Si3Ge2C (space group Pm) was studied in GFN1-xTB (tight binding), where its density of states within about 0.4 eV of the Fermi level equals 0.159 states/eV per atom and its energy of mixing from SiGe and SiC in the Pm structure equals 94.90 meV/atom.